DFT results

Calculations on the (001) surface of Fe2Co (Fmmm) (11.9 Å film) with PBEsol yield a workfunction of 4.91 eV.
With HSE12s, we obtain for a Ta2Mo3(0001) slab (R-3m) (d_slab = 13.9 Å) a calculated band gap of 0.00 eV.
With HSE06, we obtain for Au substituting for Ru in WRu12 (Im-3) (1 in 24) a density of electronic states g(E) within roughly 0.4 eV on either side of the Fermi level of 0.819 states/eV per atom.
Calculations on a neutral P-on-In antisite (site 4 of 6) in In6Al2P7Sb (R3m) (48-atom cell, μi = μi(pure element)) with SCAN+rVV10 (remark: doubtful: it includes the strain energy of another functional's geometry) yield an energy of formation of 1.08 eV.
With PBEsol, we obtain for a Ge substitutional on Sb (site 1 of 8) in In3Ga4AlSb8 (Pm) (sublattice concentration 1/16) a substitution energy of 0.53 eV.
Calculations on MgB2F8 (C2/m) with rVV10 (remark: doubtful) yield a hole effective mass (harmonic mean over directions) of 7.612 m_e.
With r²SCAN-L, we obtain for ZrAg2In (Fm-3m) a density of electronic states g(E) within roughly 0.4 eV on either side of the Fermi level of 0.406 states/eV per atom.
With HSE06, we obtain for K3Ir2O6 (R-3) a calculated HOMO-LUMO gap of 0.549 eV.
With r2SCAN, we obtain for a LuSn2(001) slab (Cmcm) (d_slab = 8.5 Å) a density of electronic states g(E) within roughly 0.2 eV on either side of the Fermi level of 0.518 states/eV per atom.
Calculations on an In2Te(001) slab (C2/m) (d_slab = 18.5 Å) with HSE06 yield a density of electronic states g(E) within roughly 0.2 eV on either side of the Fermi level of 0.277 states/eV per atom.
Calculations on a thin (100)-oriented layer of K2NaNbSe4 (roughly 12 angstroms thick, using the ordered phase's crystallographic axes, outermost selenium atoms replaced by tellurium) with PBEsol yield a conduction band minimum below the vacuum level of 4.28 eV.
With LDA, we obtain for an Ag4Zn5Al(110) slab (P4/mmm) (d_slab = 3.9 Å) (remark: doubtful) a density of electronic states g(E) within roughly 0.2 eV on either side of the Fermi level of 0.313 states/eV per atom.